Simulation summary

When antiperovskite Sr₃SnO [Pm3̄m] is calculated with HSE06 hybrid DFT, the calculated minimum direct energy gap is 0.199 eV.